Simulation summary

bare Pd(111) slab, Ti atom (in Cl3Ti; bonded to 3 Cl, and to 3 Pd of the surface) of the adsorbed product of the step TiCl4 → TiCl3* + Cl*, surface concentration Γ = 0.95 nm⁻² / r2SCAN ΔSCF on r2SCAN+rVV10 geometries (remark: its lab check passed, but had no case like this; its calibration, in a metal, may not carry over; the product may have lower forms; less sure for a transition metal in a compound) / Ti 2p3/2 BE (vs. EF, one-point calibration to experiment): 455.28 eV
reaction Ru(EtCp)(dmpd)* → Ru(dmpd)* + (EtCp)* on Ru(10-15) precovered with 5.9 NH per nm², 1.69 nm² cell, dmpd: 2,4-dimethylpentadienyl / harmonic transition-state theory on r2SCAN+rVV10//rev-vdW-DF2 (remark: the same calculation in rev-vdW-DF2 missed its lab check on clean surfaces' barriers; the layer rearranges into a higher form than its reference, and a lower one may exist; the barrier may be far too high, as the path may not begin at the reactant's lowest pose; the saddle has no imaginary mode on a rigid slab; the search may have missed a lower arrangement of the layer; may be too fast, as any rise to the separated fragments isn't counted) / log₁₀ of the forward rate constant kf (s⁻¹) at 200 °C: 8.7 / log₁₀ of the forward rate constant kf (s⁻¹) at 300 °C: 9.5 / log₁₀ of the forward rate constant kf (s⁻¹) at 400 °C: 10.0
freestanding (001)-oriented Hf0.5Zr0.5O2 thin film 6 cation layers thick, cut from the ferroelectric orthorhombic Pca2_1 phase, polar axis c, Hf and Zr in alternate planes, with 1 × (3 O replaced by 2 N) on each face per 26 Å² cell, faces named by its polarization as cut / LDA on r2SCAN+rVV10 geometries (remark: not checked against measurements; the film left that phase as it relaxed, and what it became depends on the search) / vacuum level of the positively polarized surface relative to the negatively polarized surface: 1.36 eV
substitutional H at a site 1.8 Å below the Rh(100) surface, H displaced to one side of the vacant site, energy includes forming the vacancy / BEEF-vdW on rescaled rev-vdW-DF2 geometries (remark: the same calculation in rev-vdW-DF2 missed its lab check on pure metals) / energy to substitute H for Rh, with H from ½ H2(g) and Rh returned to Rh(s): 1.24 eV / E_segr from a like site at 3.7 Å depth to this site (negative if exothermic): -0.67 eV
HBr* dissociation to Br* + H* on Si-terminated tetragonal MoSi2(112) at a preadsorbed Br density of 6.5 nm⁻², supercell area of 1.24 nm² / optB88-vdW//rev-vdW-DF2 (remark: the same calculation in rev-vdW-DF2 missed its lab check on clean surfaces' barriers; the layer has a lower arrangement that the search missed; the surface itself rearranges) / transition-state energy referenced to the vapor-phase reactant: 0.18 eV / ΔEa,app (covered − clean), with gas-phase reference states: 0.47 eV
Ge dangling bond (backed by three Ge) with added F near the interface of GeO2 on Ge(001) (model 2), distance from interface 2 into the Ge: 0.0 Å / r2SCAN (remark: one site in one model; the site was built around H, so may be tight; a lower structure may be missing; not checked against measurements) / Eb (positive if bound) vs. F_i at a depth of 8.8 Å in Ge, at EF = Ev(Ge): 1.55 eV / binding energy with respect to the fluorine interstitial 8.8 Å deep in the germanium (positive when bound) for a Fermi level in the middle of the germanium band gap: 1.28 eV / binding energy relative to interstitial F at a depth of 8.8 Å in the Ge (positive if bound) with the Fermi level at the Ge conduction band minimum: 1.02 eV
In-Zn-O in the amorphous phase (In:Zn at. ratio 1:1), O atom (bonded to 2 In and 1 Zn; 3.49 Å from the defect) at interstitial H (charge -1; as H on metal; nearest metals Zn at 1.6 Å, Zn at 1.6 Å, In at 2.9 Å, In at 2.9 Å and In at 3.2 Å) / HSE06 on r2SCAN geometries (remark: such values missed their lab check; a learned potential made the glass; usually not the lowest form at this charge; includes a lasting rearrangement of the glass) / ¹⁷O quadrupole coupling constant (C_Q): 5.71 MHz
HfO2 (space group Pca21), Ta on Hf's site, charge -2, spin 1/2, about C1 symmetry, nucleus: Hf with 7 O at 2.07 to 2.21 Å, 3.51 Å from the atom with the most spin / PBEsol on HSE06 geometries (remark: this charge is never the stable one; the electron may be partly the host's own) / spin density integrated over the atom's Voronoi cell: 0.006 electrons
Ru at the coincidence interface of Cu(111) with two sheets of 2H-MoS2, one solute atom per 1.04 nm², matched at 19:12 surface cells, rotated by 6.6°, MoS2 strained by -0.2% and -0.2% / r2SCAN+rVV10 (remark: the same calculation in r2SCAN missed its lab check; an idealized interface, with no sites tried inside the MoS2) / Δ(2γ_int) per solute atom in the Rice-Wang model, solute on the Cu fracture surface (negative = embrittling): 0.59 eV / change in work of separation per unit area (solute on the Cu fracture surface): 0.09 J/m2
the gas-phase oxidative addition Ir(hfac)(CO)2 + NH3 → IrH(hfac)(NH2)(CO)2, hfac: hexafluoroacetylacetonate / PBE0-D3(BJ)//ωB97X-D3(BJ) (remark: the same calculation in ωB97M-V missed its lab check on transition metals' reaction enthalpies) / ΔrH(298 K): 49.0 kJ mol⁻¹
the third transition state in the aqueous cleavage of the Sn-O bond of SnF3-OSi(OH)3 (a cluster model of a silicate of Sn) by HCl, 3 further explicit waters, etchant at 1 mol/L, its parts already together, a path on which the metal first binds the new group; at this point: Sn-O breaks / ωB97M-V/SMD//B3LYP-D4 / Sn–O(leaving group) Wiberg bond index: 0.12 / q_IAO(central Sn): 1.94 e / IAO charge q(O) of the leaving atom: -0.88 e
atomic N adsorbed on bare tetragonal W2N(001), of the β-Mo2N type, at an adsorbate coverage of 0.68 per square nanometre / RPBE (remark: the same calculation in r2SCAN+rVV10 missed its lab check; the surface is metastable, as it has a lower form) / ΔE_ads (negative means binding): -5.61 eV / E(adsorbate/surface) − E(surface) − ½E(N2): -0.54 eV
Mn-decorated Σ7(321)/[-111] STGB in bcc-Mo, solute in place of Mo, solute density per area 2.69 nm⁻² / r2SCAN (remark: the solute changed the boundary's structure; the functionals differ on the solute's moment) / magnetic moment of the Mn impurity: 2.65 μ_B
gaseous Co(NH2)(cod)⁺, quartet, cation of: amido(1,5-cyclooctadiene)cobalt / ωB97X-D3(BJ) / zero-point energy correction: 5.677 eV
a-Si2N2O (1.7 NH2 nm⁻², 3.4 OH nm⁻², 3.4 NH nm⁻²), etch step (*N)(*O)2Si(NH2) + HF(g) + H2O(g) → (*N)(*O)SiF(NH2) + *OH + H2O(g) (HF breaking the Si-O back bond, with H2O as the proton's relay), attack on the 1.63 Å bond of the Si with pre-reaction bonds to O (1.63, 1.64 Å) and N (1.71, 1.72 Å), in a cell of 1.18 nm² / HSE06-D3(BJ)//r2SCAN+rVV10 (remark: r2SCAN+rVV10 missed its lab check on barriers; a better way to the gas may need less; a higher saddle may lie on the way; a lower path may exist; its edge-sharing tetrahedra may be unusually reactive; one patch of a glass that a learned potential made; one site of one small amorphous model; the surface is metastable, as it has a lower form) / overall reaction barrier, taken as the greatest climb from any state to a later one on the energy profile including desorption: 1.39 eV
zinc-blende GeSi, P_Ge-V_Ge pair, chemically ordered alloy, total spin moment of 1 μ_B in the 0 charge state and 0 μ_B in the -1 charge state / HSE06 (remark: the same atoms are lower as another defect; it has rearranged away from the named sites; such values missed their lab check) / relaxation energy in charge state 0, from the equilibrium geometry of charge state -1: 0.28 eV / relaxation energy in charge state -1, from the equilibrium geometry of charge state 0: 0.22 eV
the gas-phase dissociative electron attachment e⁻ + Sc(NHMe)3 → Sc(NHMe)2 + NHMe⁻ / CCSD(T)//ωB97X-D3(BJ) (remark: not checked against measurements) / Eth (thermochemical, 0 K): 3.65 eV
gas-phase reaction AlH(CH3)Cl + H2 → AlH2Cl + CH4 / ωB97M-V//ωB97X-D3(BJ) (remark: this method missed its lab check on activation energies) / activation enthalpy at 298 K relative to the separated reactants on the singlet surface: 125.8 kJ mol⁻¹
Si(100)-(2×1), with one Br on each dimer atom, etch step (*Si)2SiBr2 + HF(g) → (*Si)SiBr2F + *SiH (HF breaking the Si-Si back bond; once the site has reacted with 1 Br2), 1.18 nm² cell / transition-state theory on RPBE//r2SCAN+rVV10 (remark: r2SCAN+rVV10 missed its lab check on barriers; includes the strain of a crowded layer; one ligand starts as a bridge to another atom) / log10 of the reaction rate per free site in s⁻¹ from the gas phase at 1 Torr and 25 °C: -30.8 / log10 of the reaction rate per free site in s⁻¹ from the gas phase at 1 Torr and 250 °C: -16.6 / log10 of the reaction rate per free site in s⁻¹ from the gas phase at 1 Torr and 600 °C: -8.9
interstitial H in amorphous In-Sn-Zn oxide (In:Sn:Zn = 1:1:1), mean over O sites bonded to 2 In + 1 Sn / r2SCAN (remark: a learned potential made the glass; not checked against measurements) / E − ⟨E⟩ over O sites at q = +1: -0.03 eV
sphalerite-type CdTe, Cl_Te-H_i pair, charge 0, Cs symmetry, local vibrational mode: the highest of 4, an asymmetric Cd-H-Cd stretch / PBEsol at r2SCAN's lattice (remark: rough, as the stretch pulls hard on its neighbours) / harmonic vibrational frequency (64-site supercell, single k-point): 1346 1/cm
Si2Cl6 on clean AlN(10-10), molecular adsorbate, areal density 1.08 nm⁻² / RPBE-D3//r2SCAN+rVV10 (remark: not checked against measurements; at best metastable, as a reacted form is lower in r2SCAN+rVV10) / ΔE_ads (negative means binding): -0.99 eV
bare (110) surface of rutile SnO2, C atom (in C2H3O2; bonded to 3 H and C) of reacted acetic acid (split into C2H3O2 (on Sn) and H (on O)), surface concentration Γ = 0.78 nm⁻² / HSE06 ΔSCF on r2SCAN+rVV10 geometries (remark: its lab check passed, but had no case like this; other products may be lower) / binding energy Eb of the carbon 1s level with respect to the vacuum level of the surface without adsorbates (calibrated to one measured line): 291.57 eV
amorphous In-Ga-Zn oxide (In:Ga:Zn = 2:1:1), Zn atom (bonded to 4 O; 2.71 Å from the defect) at interstitial H (charge -1; as a hydroxyl; nearest metals Ga at 2.4 Å, In at 2.5 Å, Ga at 2.7 Å, Zn at 2.7 Å and In at 2.7 Å) / r2SCAN (remark: such values missed their lab check; a learned potential made the glass; metals trap two of the electrons, and in HSE06 such forms are almost never as stable as charge +1; includes a lasting rearrangement of the glass) / electric quadrupole interaction constant C_Q(⁶⁷Zn): -29.8 MHz / EFG tensor asymmetry: 0.76